At the r2SCAN level, CuF4Li2 (#12) shows a maximum atomic magnetic moment μ_max of 0.76 μ_B, a magnetization of 0.00 T and an energy by which FM order is favored over the best competing order of -1 meV per magnetic atom.